At the HSE06 on r2SCAN geometries level, Si-site Ta at an a-type TED in CSi in #186 (4H polytype, b = 1/3⟨11-20⟩, line direction [0001], slip plane (11̄00), lowest-energy core found, defect spacing 10.1 Å along the line) (remark: not checked against measurements) shows a most stable charge state at the dislocation core with the Fermi level at mid-gap of 0.00 e, a stable q (bulk site, EF − EV = Eg/2) of 1 e, a +1/0 charge-state transition energy at the dislocation core, referenced to the bulk valence band edge of 1.21 eV, a 0/-1 charge-state transition energy at the dislocation core, referenced to the bulk valence band edge of 1.77 eV and a +1/0 charge-state transition energy in the bulk crystal, away from the dislocation, referenced to the bulk valence band edge of 2.50 eV.

At the HSE06 on r2SCAN geometries level, an extra Al atom in amorphous GeSe2 (Fermi level at mid-gap) (remark: not checked against measurements; a learned potential made the glass; the cell was lower at charge 0, which isn't counted; the guest binds to a flaw of the glass in some cells) shows a charge state with the lowest formation energy of 1 e.

At the r2SCAN+rVV10 on r2SCAN geometries level, an additional Fe atom in F-doped silica glass (SiOF) with 7% F (EF halfway between the valence and conduction band edges) (remark: not checked against measurements; the glass is a bond-switching model) shows a charge state with the lowest formation energy of 1 e.

At the HSE06 on r2SCAN geometries level, interstitial Si at the Frank partial of vacancy type in Si in Fd-3m (Burgers vector 1/3⟨111⟩, line along ⟨110⟩, fault plane (111), core structure: 5/7 ring, with every atom fourfold, one defect per 15.4 Å of line) (remark: not checked against measurements) shows a most stable charge state at the dislocation core with the Fermi level at mid-gap of 0.00 e, a stable q (bulk site, EF − EV = Eg/2) of 2 e, a +2/+1 charge-state transition energy in the bulk crystal, away from the dislocation, referenced to the bulk valence band edge of 0.70 eV, a +1/0 charge-state transition energy in the bulk crystal, away from the dislocation, referenced to the bulk valence band edge of 0.76 eV and a 0/-1 charge-state transition energy in the bulk crystal, away from the dislocation, referenced to the bulk valence band edge of 0.96 eV.

At the HSE06 on r2SCAN geometries level, Fe_Zn substitutional defect at a 30° Shockley partial with Se core in SeZn in #216 (1/6⟨112⟩ Burgers vector, ⟨110⟩ line direction, (111) glide plane, lowest-energy core among those tried, defects 16.0 Å apart along the line) (remark: not checked against measurements) shows a most stable charge state at the dislocation core with the Fermi level at mid-gap of 0.00 e, a stable q (bulk site, EF − EV = Eg/2) of 0.00 e and a +1/0 charge-state transition energy in the bulk crystal, away from the dislocation, referenced to the bulk valence band edge of 0.30 eV.

At the HSE06 on r2SCAN geometries level, amorphous Si₄O₅N₂ with one added Mg atom (EF halfway between the valence and conduction band edges) (remark: not checked against measurements; a learned potential made the glass; no lower charge was tried) shows a charge state with the lowest formation energy of 0.00 e.

At the PBEsol on r2SCAN geometries level, amorphous Ta₃N₅ with one added Co atom (EF halfway between the valence and conduction band edges) (remark: not checked against measurements; a learned potential made the glass) shows a charge state with the lowest formation energy of 3 e.

According to r2SCAN+rVV10 on r2SCAN geometries, amorphous Ga₂O₃ with one added Ga atom (EF halfway between the valence and conduction band edges) (remark: not checked against measurements; a learned potential made the glass) has a charge state with the lowest formation energy of 3 e.

According to r2SCAN+rVV10 on r2SCAN geometries, an extra La atom in amorphous SnO2 (Fermi level at mid-gap) (remark: not checked against measurements; a learned potential made the glass) has a charge state with the lowest formation energy of 3 e.

According to PBEsol on r2SCAN geometries, an extra Rh atom in amorphous La2Si2O7 (Fermi level at mid-gap) (remark: not checked against measurements; a learned potential made the glass) has a charge state with the lowest formation energy of 1 e.

According to r²SCAN, one excess Hf atom in hydrogenated a-SiN at 20 at.% H (EF halfway between the valence and conduction band edges) (remark: not checked against measurements; the glass is a bond-switching model; no lower charge was tried) has a charge state with the lowest formation energy of 0.00 e.

According to r2SCAN+rVV10 on r2SCAN geometries, an extra Zn atom in amorphous La2Si2O7 (Fermi level at mid-gap) (remark: not checked against measurements; a learned potential made the glass) has a charge state with the lowest formation energy of 2 e.

According to r2SCAN+rVV10 on r2SCAN geometries, amorphous La₂O₃ with one added Sn atom (EF halfway between the valence and conduction band edges) (remark: not checked against measurements; a learned potential made the glass) has a charge state with the lowest formation energy of 2 e.

According to HSE06 on r2SCAN geometries, amorphous Y₂O₃ with one added Mg atom (EF halfway between the valence and conduction band edges) (remark: not checked against measurements; a learned potential made the glass) has a charge state with the lowest formation energy of 2 e.

At the r²SCAN level, one additional Sb atom in an sp²-bonded amorphous BN network (EF halfway between the valence and conduction band edges) (remark: not checked against measurements; the glass is a bond-switching model; the guest binds to a flaw of the glass in some cells) shows a charge state with the lowest formation energy of 0.00 e.

According to HSE06 on r2SCAN geometries, interstitial Ni at the In core of the 90° Shockley partial in InP in F-43m (Burgers vector 1/6⟨112⟩, line along ⟨110⟩, glide plane (111), core structure: glide set, with the double-period reconstruction, one defect per 16.7 Å of line) (remark: not checked against measurements) has a most stable charge state at the dislocation core with the Fermi level 64% of the way up the gap of 1 e, a stable q (bulk site, EF 64% of the way from VBM to CBM) of 1 e and a +1/0 charge-state transition energy in the bulk crystal, away from the dislocation, referenced to the bulk valence band edge of 1.09 eV.